Simulation summary

Crystal; System; Method; Remark; TS distance between the H and N atoms that become bonded [angstrom]; TS distance between the Hf and O atoms that become bonded [angstrom]; TS bond length of the O–H bond that is cleaved [angstrom]; TS bond length of the Hf–N bond that is cleaved [angstrom]; Lower bound on the imaginary mode frequency at the first-order saddle point [cm-1]
amorphous SiO₂ with 4.1×10¹⁴ OH/cm²; "reaction O-H* + (O)2Hf(C5H5)(NMe2)* → (O)3Hf(C5H5)* + HNMe2 (later ligand exchange; following O-H* + HfCp(NMe2)3 → O-Hf(C5H5)(NMe2)2* + HNMe2 and then O-H* + O-Hf(C5H5)(NMe2)2* → (O)2Hf(C5H5)(NMe2)* + HNMe2; the grafted Hf is bonded to two O of the surface), surface supercell of 1.45 nm²"; r²SCAN+rVV10; one patch of a glass that a learned potential made; 1.58; 2.30; 1.25; 2.15; 1520